Simulation summary

We ran PBEsol+DMFT at 300 K with a fixed double counting, paramagnetic on TiTa$_{4}$Se$_{2}$S$_{6}$ in P6$_{3}$/mmc (double counting: fixed, bands: pbesol, kelvin: 300) and found that its paramagnet's gap by DMFT is 0.0 eV, its mass enhancement by DMFT is 1.93, its electronic heat capacity coefficient γ by DMFT, per formula unit is 21.2 mJ/(mol K²) and its largest instantaneous local moment along one axis by DMFT is 1.56 μB.

We ran the learned potential PET-MAD, at its own relaxed structure and not DFT's on K$_{3}$Si$_{2}$N$_{3}$ in P$\bar{1}$ and found that its volume in a learned potential, at its own relaxed structure is 34.13 Å³ per atom, its formation energy in a learned potential, at its own relaxed structures is -0.685 eV per atom and its energy above rivals in a learned potential, at its own relaxed structures is 170 meV per atom.

When Ca2SnS4 in Fd-3m is calculated with DD-r²SCANH with spin-orbit coupling, the theoretical band gap is 1.97 eV. In experiments on Ca2SnS4 (orthorhombic), the band gap is 2.32 eV.

When ZrZnBi in P4/nmm (spin-paired calculation) is calculated with r²SCAN+rVV10, the volume is 22.6 Å³ per atom.

We ran r2SCAN on ditungsten trinitride in P$\bar{6}$2m and found that its volume is 11.1 Å³ per atom.

We ran r²SCAN+rVV10 on NiGa$_{2}$Sb$_{3}$ in Imm2 and found that its volume is 26.3 Å³ per atom.

When ScCr$_{2}$Zn in C2 is calculated with r2SCAN, the volume is 17.3 Å³ per atom.

When TiPd$_{4}$Cu$_{3}$ in Im$\bar{3}$m is calculated with r2SCAN, the density is 10.07 g/cm³, the energy above competing phases is 83 meV/atom, the cohesive energy is 4.39 eV/atom and the states at Fermi level is 0.48 per eV per atom.

We ran r²SCAN+U on copper cobaltite in I4$_{1}$/amd and found that its energy of formation is -1.10 eV per atom.

When Ti$_{2}$SiO$_{6}$ in P4$_{2}$/mnm is calculated with r2SCAN, the density is 4.27 g/cm³, the energy above competing phases is 101 meV/atom and the cohesive energy is 6.58 eV/atom.

When a (11$\bar{2}$0)-oriented Sr$_{7}$Al$_{6}$ZrO$_{18}$ surface in R$\bar{3}$ is calculated with r2SCAN, the ionization potential is 5.47 eV.

We ran r2SCAN on Ca$_{3}$La$_{2}$As$_{4}$ in Cmcm (spin-paired calculation) and found that its volume is 28.7 Å³ per atom.

When Ti$_{6}$Mn$_{6}$Fe$_{3}$Ga$_{2}$Si in C2/m is calculated with r2SCAN, the energy of formation is -0.28 eV per atom.

We ran r2SCAN on orthorhombic perovskite YGaO$_{3}$ (spin-paired calculation) and found that its volume is 11.0 Å³ per atom.

We ran r2SCAN on cuprite-type aurous oxide (spin-paired calculation) and found that its volume is 17.6 Å³ per atom.

We ran r²SCAN+rVV10 on VSb$_{3}$S$_{6}$ in C2/m and found that its energy of formation is -0.53 eV per atom.

We ran r2SCAN on CaLa$_{2}$PtO$_{6}$ in P2$_{1}$/m (spin-paired calculation) and found that its volume is 14.7 Å³ per atom.

We ran r2SCAN on Zr$_{2}$W$_{3}$Mn in P6$_{3}$/mmc and found that its density is 12.26 g/cm³, its energy above competing phases is 59 meV/atom, its cohesive energy is 6.50 eV/atom and its states at Fermi level is 0.48 per eV per atom.

When NiTi$_{2}$Te$_{5}$ in C2/m is calculated with r²SCAN+rVV10, the density is 6.60 g/cm³, the energy above competing phases is 66 meV/atom, the cohesive energy is 4.02 eV/atom and the states at Fermi level is 0.46 per eV per atom.

When PtGaAlO$_{5}$ in P$\bar{1}$ is calculated with r2SCAN, the energy of formation is -1.87 eV per atom.

We ran r2SCAN on Mn$_{4}$Co$_{8}$Si$_{3}$B in Pm$\bar{3}$m and found that its volume is 10.5 Å³ per atom.

When Ag$_{2}$OF in P$\bar{6}$m2 is calculated with r2SCAN, the net moment is 0.00 μB per atom.

When Ni$_{2}$PtO$_{4}$ in Imma is calculated with r²SCAN+U, the shear modulus is 50 GPa and the Young's modulus is 136 GPa.

We ran r2SCAN on marcasite-type cobalt ditelluride and found that its largest atomic moment is 1.17 μB, its magnetisation is 0.17 T, its size of the spin polarisation at Fermi level is 100 % and its lead of parallel spins over the best other order is 86 meV per magnetic atom.